When an F atom (bonded to W; F-W 1.83 Å; one of 4 alike) of intact adsorbed WF6 on fluorinated m-HfO2(-111) at a coverage of 18.3 F atoms nm⁻² (coverage 0.76 per nm²) is calculated with PBEsol ΔSCF on r2SCAN+rVV10 geometries (remark: its lab check passed, but had no case like this; the surface is metastable, as it has a lower form; a bond of the surface opens), the BE(F 1s) relative to E_vac of the surface prior to adsorption (single-line experimental calibration) is 693.15 eV.